{"formula": "InGaS₂", "sg": "R3m, rhombohedral", "xc": "r2SCAN+D4", "calculated direct gap E_g,dir [eV]": 1.378}
{"formula": "In₂GaSb₃", "sg": "Cm, monoclinic", "case": "cadmium-on-gallium substitution (Cd_Ga), 1 in 5", "xc": "DFT-r2SCAN", "a-axis length [Å]": 7.853, "lattice constant b [Å]": 13.67, "unit-cell parameter c [Å]": 4.547, "mean dopant–neighbour distance over the 4 closest atoms [Å]": 2.795, "change in average atomic volume [%]": 0.787}
{"formula": "SiGe", "sg": "R3̄m, rhombohedral", "case": "antimony-on-germanium substitution (Sb_Ge), 1 in 14", "xc": "DFT-r2SCAN", "a-axis length [Å]": 3.944, "unit-cell parameter c [Å]": 19.34, "mean dopant–neighbour distance over the 4 closest atoms [Å]": 2.601, "change in average atomic volume [%]": 1.536}
{"formula": "FeCoNi (110) surface", "sg": "I4mm, tetragonal", "case": "6.9 Å film", "xc": "MEAM (force field)", "surface energy per unit area [J/m2]": 2.10}
{"formula": "rhombohedral In₂O₃", "case": "neutral oxygen vacancy (V_O), 30-atom cell", "xc": "DFT-PBE", "average outward relaxation of the first-neighbor shell around the defect [Å]": -0.059, "largest displacement magnitude among host-lattice atoms [Å]": 0.219}
{"formula": "ZrSnGe₂O₈", "sg": "C222, orthorhombic", "xc": "vdW-DF-C09", "ΔH_mix relative to SnGeO₄ (I4̄m2) and ZrGeO₄ (I4̄m2) [meV/atom]": 5.013}
{"formula": "diamond-cubic Ge", "sg": "Fd3̄m, cubic", "xc": "DFT-r2SCAN", "modulus of rigidity (Hill average) [GPa]": 55.01, "VRH-averaged elastic modulus E [GPa]": 131.2, "stiffness matrix element C11 [GPa]": 125.7, "stiffness matrix element C12 [GPa]": 43.95, "stiffness matrix element C44 [GPa]": 67.12, "polycrystalline Poisson's ratio ν (Hill average)": 0.193, "observed": "shear modulus = 54.5 GPa (isotropic aggregate from single-crystal data), Young's modulus = 131.7 GPa (298 K), C11 = 128.5 GPa (single crystal, 298 K, adiabatic), C12 = 48.3 GPa (single crystal, 298 K, adiabatic), C44 = 66.66 GPa (single crystal, 298 K), Poisson's ratio = 0.28"}
{"formula": "BeGeAs₂ (112̄0) surface", "sg": "P3m1, trigonal", "case": "7.6 Å film", "xc": "DFT-PBE", "EA [eV]": 4.49}
{"formula": "Al2PAs", "sg": "P3m1", "case": "(11-20) surface, 3.9 Å film", "xc": "DFT-r2SCAN", "E_vac − E_VBM [eV]": 6.08}
{"formula": "Sn₃GeS₈", "sg": "P2/m, monoclinic", "xc": "PBE0@PBE", "calculated band gap [eV]": 2.57}
{"formula": "cubic CdTe (110) surface", "case": "11.5 Å film", "xc": "DFT-PBEsol", "average nearest-neighbor distance ⟨d_NN⟩ [Å]": 2.774, "slab thickness between the outermost nuclei [Å]": 9.592, "shortest interatomic distance [Å]": 2.754}
{"formula": "PtBi₂", "sg": "I4/mmm, tetragonal", "xc": "PET-MAD-S 1.6 (machine-learned potential)", "lowest optical-branch frequency at the BZ center (negative for an imaginary mode) [1/cm]": 22.90}
{"formula": "Al4Sb3P", "sg": "P-43m", "case": "Si substituting for Sb, 1 in 12", "xc": "DFT-PBE", "remark": "doubtful", "total spin magnetic moment of the cell [μB]": 0.177, "largest atomic spin magnetic moment [μB]": 0.015}
{"formula": "Bi₃SbTe₆", "case": "selenium-on-tellurium substitution (Se_Te) (site 3 of 6) in a sheet, 1 in 12", "xc": "PBE0@PBE", "E_vac − E_VBM [eV]": 5.87}
{"formula": "galena (PbS)", "sg": "Fm3̄m, cubic", "case": "(110) face, 12.7 Å film", "xc": "DFT-HSE06", "calculated band gap [eV]": 1.79, "observed": "bulk PbS (Fm-3m): band gap = 0.42 eV (300 K)"}
{"formula": "NbH (001) surface", "sg": "I4/mmm, tetragonal", "case": "7.9 Å film", "xc": "DFT (LDA)", "work function φ [eV]": 3.40}
{"formula": "PbF₄", "sg": "I4/mmm, tetragonal", "case": "nanosheet, 3 layers", "xc": "HSE06@PBE", "calculated direct gap E_g,dir [eV]": 4.479}
{"formula": "CdS", "case": "thin (112̄0)-oriented layer, about 8 Å thick, with Te for the outermost S", "xc": "DFT (LDA)", "EA [eV]": 4.20}
{"formula": "SnC", "sg": "P3m1, trigonal", "xc": "DFT-PBEsol", "density of states within about 0.2 eV of the Fermi energy [states/eV per atom]": 0.113}
{"formula": "ZrSnS₃Se", "sg": "P3m1, trigonal", "case": "neutral sulfur vacancy (V_S) (site 2 of 3), 24-atom cell, from the pure elements", "xc": "rev-vdW-DF2", "formation energy [eV]": 1.64}
{"formula": "Cu2HgSnS4", "sg": "I-42m", "case": "Bi substituting for Sn, 1 in 4", "xc": "revPBE+D3(BJ)", "remark": "doubtful", "total spin magnetic moment of the cell [μB]": 0.071, "largest atomic spin magnetic moment [μB]": 0.006}
{"formula": "CdZn4O5", "sg": "Cm", "xc": "PBE0@PBE", "calculated largest energy gap near the Fermi level [eV]": 2.640, "calculated energy gap between occupied and unoccupied states [eV]": 2.640}
{"formula": "R8 Si", "sg": "R3̄, rhombohedral", "xc": "DFT-r2SCAN", "a-axis length [Å]": 9.421, "unit-cell parameter c [Å]": 5.664, "crystal density [g/cm^3]": 2.571, "average nearest-neighbor distance ⟨d_NN⟩ [Å]": 2.352, "minimum pair distance r_min (H atoms omitted) [Å]": 2.344, "observed": "Si (phase not stated): density = 2.33 g/cm³ (p+ diffused layer)"}
{"formula": "Ba₃Al₃SiGe₂ (101̄0) surface", "sg": "R32, rhombohedral", "case": "4.4 Å film", "xc": "DFT-PBE", "remark": "doubtful", "density of states within about 0.2 eV of the Fermi energy [states/eV per atom]": 0.357}
{"formula": "Hf2GeSiO8", "sg": "C2", "case": "Ta substituting for Hf (site 2 of 2), 1 in 4", "xc": "PBE0@PBE", "calculated largest energy gap near the Fermi level [eV]": 3.844, "calculated energy gap between occupied and unoccupied states [eV]": 3.068, "total spin magnetic moment of the cell [μB]": 1, "largest atomic spin magnetic moment [μB]": 0.721}
{"formula": "Hf₂SeTe₃", "sg": "P3m1, trigonal", "case": "neutral hafnium vacancy (V_Hf) (next to 6 Te), 24-atom cell, from the pure elements", "xc": "SevenNet-0 (machine-learned potential)", "remark": "doubtful: it includes the strain energy of another functional's geometry", "formation energy [eV]": 2.79}
{"formula": "Sc₂Ni₂In (100) surface", "sg": "P4/mbm, tetragonal", "case": "7.1 Å film", "xc": "DFT-PBEsol", "remark": "doubtful", "density of states within about 0.2 eV of the Fermi energy [states/eV per atom]": 0.689}
{"formula": "LuGa₃", "case": "thin (111)-oriented layer, about 10 Å thick, with Tl for the outermost Ga", "xc": "DFT-PBE", "density of states within about 0.2 eV of the Fermi energy [states/eV per atom]": 0.465}
{"formula": "LiInAsCl", "sg": "R3m", "case": "(11-20) surface, 4.2 Å film", "xc": "HSE06@PBE", "calculated band gap [eV]": 2.92}
{"formula": "Ta (001) surface", "sg": "Im3̄m, cubic", "case": "8.2 Å film", "xc": "DFT-PBEsol", "average nearest-neighbor distance ⟨d_NN⟩ [Å]": 2.749, "slab thickness between the outermost nuclei [Å]": 6.183, "shortest interatomic distance [Å]": 2.723}
{"formula": "ZrO₂ (100) surface", "sg": "Pca2₁, orthorhombic", "case": "8.0 Å film", "xc": "DFT-PBE", "remark": "doubtful: the cells may differ in a second way, such as a distortion that only some of them made, so their differences needn't come from the stated change", "E_vac − E_VBM [eV]": 7.12}
{"formula": "PdNiSi2", "sg": "Pmn21", "case": "(100) surface, 5.1 Å film", "xc": "DFT-PBE", "work function φ [eV]": 4.51}